First-principles data

With r2SCAN meta-GGA, we obtain for niobium trialuminide in I4/mmm (D0₂₂, ideal shear in the (110)[1-10] system, relaxed (other stresses zero)) (remark: past the first instability in r2SCAN) a d(Nb–Al) of the most stretched bond at shear strain γ = 19.2% of 3.046 angstrom, a d(Nb–Al) of the most stretched bond at shear strain γ = 20.2% of 3.055 angstrom, a d(Nb–Al) of the most stretched bond at shear strain γ = 21% of 3.063 angstrom, a d(Nb–Al) of the most stretched bond at shear strain γ = 21.9% of 3.071 angstrom, a d(Nb–Al) of the most stretched bond at shear strain γ = 22.8% of 3.078 angstrom and a d(Nb–Al) of the most stretched bond at shear strain γ = 24.5% of 3.094 angstrom.